Computed values

1. tantalum iron carbide TaFe7C (Cmmm, no. 65): r2SCAN meta-GGA enthalpy of formation 0.05 eV per atom
2. cobalt nickel gallium arsenide CoNiGaAs (Pmn21, no. 31): r2SCAN meta-GGA enthalpy of formation -0.24 eV per atom
3. copper aluminum tin phosphide CuAl2Sn2P5 (P1, no. 1): r2SCAN+rVV10 ρ 3.93 g cm⁻³, energy relative to competing phases 6 meV/atom, cohesive energy per atom 3.99 eV per atom
4. Cr2Se2S (P-1, no. 2): HSE06 hybrid DFT calculated bandgap 0.68 eV